Simulation summary

OSZn2 (space group P-4m2) / PET-OMAD-S (machine-learned potential) (remark: doubtful: the cell and its end members may not have kept one structure) / ΔH_mix relative to ZnS (F-43m) and ZnO (F-43m) 90.54 meV atom⁻¹